amorphous InGaZnO₄, O atom (bonded to 2 Ga and 1 Zn; 3.82 Å from the defect) at an O vacancy (charge 0; the missing O was bonded to 2 Ga and 1 Zn; nearest metals Ga at 1.6 Å, Ga at 1.6 Å, Zn at 2.0 Å, Zn at 3.8 Å and In at 3.8 Å) / LAK on r2SCAN geometries (remark: such values missed their lab check; a learned potential made the glass) / C_Q(¹⁷O): 3.82 MHz
amorphous mixed oxide of indium, gallium and zinc in the atomic proportions 4:2:3, O atom (bonded to 2 Ga and 1 Zn at 1.83 to 1.96 Å), defect-free, quenched sample 2 / DFT-r2SCAN (remark: such values missed their lab check; a learned potential made the glass) / C_Q(¹⁷O): 5.68 MHz / EFG asymmetry parameter η: 0.81
amorphous In-Ga-Zn oxide (In:Ga:Zn = 1:1:2), O atom (bonded to 2 In and 1 Zn; 3.98 Å from the defect) at interstitial H (charge -1; as H on metal; nearest metals Zn at 1.8 Å, In at 1.9 Å, Zn at 2.9 Å, Ga at 3.0 Å and Zn at 3.2 Å) / HSE06 on r2SCAN geometries (remark: such values missed their lab check; a learned potential made the glass; usually not the lowest form at this charge) / C_Q(¹⁷O): 4.16 MHz